First-principles data

PBEsol gives a neutral Ca vacancy in CaLaPt4 [F-43m] (24-atom cell) a DOS within ~0.4 eV of E_F of 0.598 states/eV per atom.
SCAN predicts that Rh6CoNiAl8 [I4/mmm] has a DOS within ~0.4 eV of E_F of 0.349 states/eV per atom.
PBEsol predicts that the neutral hydrogen interstitial in Y6RuO12 [R-3] (38-site supercell) has a DOS within ~0.4 eV of E_F of 0.203 states/eV per atom, an electron spin polarization in an energy window around E_F of 92.24 %, a net spin magnetisation per cell of 5 μB and a largest single-site spin moment (m_max) of 1.387 μB.
PBEsol predicts that a neutral missing scandium atom in Sc2CuGa2 [P4/mbm] (30-site supercell) has a DOS within ~0.4 eV of E_F of 0.721 states/eV per atom.
PBEsol gives a ruthenium-for-iron substitution (next to 6 Fe, 2 Ni and 4 Pt) in Fe3Pt2Ni3 [P4mm] (substituted fraction x = 1/12) a DOS within ~0.4 eV of E_F of 1.081 states/eV per atom, an electron spin polarization in an energy window around E_F of -29.77 %, a net spin magnetisation per cell of 40.44 μB and a largest single-site spin moment (m_max) of 2.883 μB.
HSE06 predicts that neutral gallium on the aluminum site in Sr5Ga2Al3Sn [P-6m2] (33-site supercell) has a DOS within ~0.4 eV of E_F of 0.289 states/eV per atom.
HSE06 gives Bi substituting for Sn in Pt2Sn3 [R-3c] (1 in 18) a DOS within ~0.4 eV of E_F of 0.311 states/eV per atom.
r2SCAN gives a neutral missing arsenic atom (3-fold site) in Sr3Cu4As4 [P-3m1] (33-site supercell) a DOS within ~0.4 eV of E_F of 0.368 states/eV per atom.